Computed values

formula	symmetry	case	theory	remark	peak traction (in rigid separation, estimated at r2SCAN's peak opening) [GPa]
TaN	Fm-3m	cleavage on the (111) plane, cut between atomic planes 1.27 Å apart, with Ta outermost on one side and N on the other	PBEsol on rescaled r²SCAN geometries	not checked against measurements; in r2SCAN the structure is unstable, or nearly so, even before it's strained	45.6
BN	F4̄3m, no. 216	brittle cleavage parallel to the (100) crystallographic plane, cut between atomic planes 0.90 Å apart, with B outermost on one side and N on the other	r²SCAN+rVV10 on r²SCAN geometries	not checked against measurements	188.6
PtSi	Pnma, no. 62	brittle cleavage parallel to the (100) crystallographic plane, MnP-type structure, axes b < a < c, cut between atomic planes 0.81 Å apart, with Si outermost on both sides	r²SCAN+rVV10 on r²SCAN geometries	not checked against measurements; in r2SCAN the structure is unstable, or nearly so, even before it's strained; another cut of this plane is weaker	28.7
AlN	P6₃mc, no. 186	brittle cleavage parallel to the (0001) crystallographic plane, wurtzite structure, cut between atomic planes 1.90 Å apart, with Al outermost on one side and N on the other	r²SCAN+rVV10 on r²SCAN geometries	not checked against measurements	51.9